DFT results

* YCo4B (space group P6/mmm): r2SCAN meta-GGA theoretical density 7.53 g cm⁻³, atomization energy per atom 5.07 eV atom⁻¹
* SrZn2N2 (space group No. 164): r2SCAN meta-GGA theoretical density 6.10 g cm⁻³, decomposition energy ΔEd (compound minus competing phases) -24 meV atom⁻¹, atomization energy per atom 3.29 eV atom⁻¹
* CdMnWI7 (space group No. 5): r2SCAN+U+rVV10 theoretical density 5.63 g cm⁻³
* CsHgAs (space group No. 194): r2SCAN+rVV10 theoretical density 6.60 g cm⁻³, decomposition energy ΔEd (compound minus competing phases) -15 meV atom⁻¹, atomization energy per atom 1.99 eV atom⁻¹, electronic DOS g(EF) 0.03 per eV per atom
* TaNi3 (space group Pmmn): r2SCAN meta-GGA theoretical density 12.36 g cm⁻³, atomization energy per atom 5.82 eV atom⁻¹, electronic DOS g(EF) 0.59 per eV per atom
* sodium trifluorocuprate (space group No. 55): r2SCAN meta-GGA theoretical density 3.97 g cm⁻³, decomposition energy ΔEd (compound minus competing phases) 29 meV atom⁻¹, atomization energy per atom 3.81 eV atom⁻¹
* ScZrRh6Be (space group No. 216): r2SCAN meta-GGA theoretical density 9.76 g cm⁻³, decomposition energy ΔEd (compound minus competing phases) 31 meV atom⁻¹, atomization energy per atom 5.83 eV atom⁻¹, electronic DOS g(EF) 0.56 per eV per atom
* LuScCo6B4 (space group P6/mmm), no spin: r2SCAN meta-GGA theoretical density 8.36 g cm⁻³, atomization energy per atom 5.56 eV atom⁻¹, electronic DOS g(EF) 0.512 per eV per atom
* tetragonal YC2 (space group I4/mmm): GGA-PBE theoretical density 4.48 g cm⁻³, atomization energy per atom 6.85 eV atom⁻¹, electronic DOS g(EF) 0.26 per eV per atom; vs lab value: density = 4.528 g/cm³ (CaC2 type), cohesive energy = 6.81 eV per atom (tetragonal, atomization energy from thermochemical data at 298 K)
* Lu2BiO4I (space group P4mm): optB86b-vdW theoretical density 8.86 g cm⁻³
* Dy8Ge5C2 (space group No. 82): r2SCAN meta-GGA theoretical density 8.55 g cm⁻³, decomposition energy ΔEd (compound minus competing phases) 49 meV atom⁻¹, electronic DOS g(EF) 0.55 per eV per atom
* MnCr2TiS6 (space group No. 162): r2SCAN+rVV10 theoretical density 3.71 g cm⁻³, decomposition energy ΔEd (compound minus competing phases) 33 meV atom⁻¹, atomization energy per atom 4.63 eV atom⁻¹
* PtIBr (space group No. 156): r2SCAN+D4 theoretical density 7.05 g cm⁻³
* Sillén-type BaBiO2Br: vdW-DF3-opt2 theoretical density 6.66 g cm⁻³, decomposition energy ΔEd (compound minus competing phases) -102 meV atom⁻¹
* Zr2AlN (space group No. 194): r2SCAN meta-GGA theoretical density 5.66 g cm⁻³, decomposition energy ΔEd (compound minus competing phases) 51 meV atom⁻¹, atomization energy per atom 6.14 eV atom⁻¹, electronic DOS g(EF) 0.37 per eV per atom
* KAgTe (space group No. 194): r2SCAN meta-GGA theoretical density 4.78 g cm⁻³, decomposition energy ΔEd (compound minus competing phases) -47 meV atom⁻¹, atomization energy per atom 2.77 eV atom⁻¹
* BaMn2O8 (space group No. 70), NSP calculation: r2SCAN+U theoretical density 3.38 g cm⁻³; vs lab value: BaMn2O8 (orthorhombic, Fddd): density = 3.78 g/cm³ (pycnometry)
* CsNbBr3 (space group No. 194): r2SCAN+rVV10 theoretical density 4.95 g cm⁻³, decomposition energy ΔEd (compound minus competing phases) 58 meV atom⁻¹, atomization energy per atom 3.80 eV atom⁻¹
* LiCoRhSb (space group P4/nmm): r2SCAN meta-GGA theoretical density 8.85 g cm⁻³, decomposition energy ΔEd (compound minus competing phases) 150 meV atom⁻¹, atomization energy per atom 3.89 eV atom⁻¹, electronic DOS g(EF) 0.36 per eV per atom
* TiReP (space group No. 62), NSP calculation: r2SCAN meta-GGA theoretical density 10.35 g cm⁻³, atomization energy per atom 6.03 eV atom⁻¹, electronic DOS g(EF) 0.467 per eV per atom
* ordered GeSe0.5S1.5 (space group No. 7): r2SCAN meta-GGA theoretical density 3.55 g cm⁻³, decomposition energy ΔEd (compound minus competing phases) 35 meV atom⁻¹, atomization energy per atom 3.54 eV atom⁻¹
* Gd3ScS6 (space group No. 31): GGA-PBE theoretical density 5.50 g cm⁻³, decomposition energy ΔEd (compound minus competing phases) 36 meV atom⁻¹, atomization energy per atom 5.38 eV atom⁻¹
* Na2Sr2NCl3 (space group No. 166): r2SCAN meta-GGA theoretical density 3.16 g cm⁻³, decomposition energy ΔEd (compound minus competing phases) 1 meV atom⁻¹, atomization energy per atom 3.69 eV atom⁻¹
* BeB2O4 (space group No. 31): GGA-PBE theoretical density 3.14 g cm⁻³, atomization energy per atom 6.51 eV atom⁻¹